skutterudite CeFe4P12; r²SCAN-L; net magnetization 0.00 Bohr magnetons per atom
hcp holmium in P6_3/mmc; revTPSS (remark: 4f moments left out); net magnetization 0.00 Bohr magnetons per atom; vs expt.: saturation moment per atom = 10.34 μB (extrapolated to 0 K)